Calculated properties

MgInAlO4 in R3m, 4.5 GPa
functional: RPBE
m_h* (harmonic average over directions): 2.518 m_e

BaSrTi2O6 (BST 50/50) in Fm-3m, (001) biaxial strain, ε = -2.4%
functional: GGA-PBE
remark: doubtful
m_h* (harmonic average over directions): 1.162 m_e

ordered Sn0.75Si0.25O2 in P2/m, 5 GPa
functional: r²SCAN
m_h* (harmonic average over directions): 1.578 m_e

KLi2CuO2 in I4mm
functional: AM05
remark: doubtful
m_h* (harmonic average over directions): 2.250 m_e